isolated slab with 6 metal-atom layers built from bulk ferroelectric Pca21 HfO2 in the (100) orientation, polar c axis, optimized in-plane lattice constants, as-cut surface areas used, unpassivated by HSE06 on r²SCAN+rVV10 geometries (remark: not checked against measurements) -> energy of the crystal that it was cut from relative to the bulk monoclinic (P21/c) phase 72.4 meV per cation
a free-standing (110) film of 2 cation layers cut from tetragonal (P42/nmc) Hf0.5Zr0.5O2, indexed on a 3.6 × 3.6 × 5.2 Å cell, Hf and Zr in alternate planes, bare, held to its symmetry by HSE06 on r²SCAN+rVV10 geometries (remark: not checked against measurements) -> energy of the crystal that it was cut from relative to the bulk monoclinic (P21/c) phase 124.8 meV per cation
a free-standing (101) film of 8 cation layers cut from polar orthorhombic (Pca21) ZrO2, polar axis c, 1×2 cell, with 1 × (F⁻ added on the positive face and O replaced by F on the negative face) per 74 Å² cell by r²SCAN on r²SCAN+rVV10 geometries (remark: not checked against measurements) -> energy of the crystal that it was cut from relative to the bulk monoclinic (P21/c) phase 50.0 meV per cation, vacuum level at the polarization's positive face minus that at its negative face -0.12 eV